First-principles data

At the PBEsol+D3(BJ) level, AlGa2AsNP in #20 (remark: doubtful: it includes the strain energy of another functional's geometry) shows a ΔH_mix relative to Ga2AlAs2P (I-4m2) and Ga2AlN2P (I-4m2) of 29.15 meV atom⁻¹.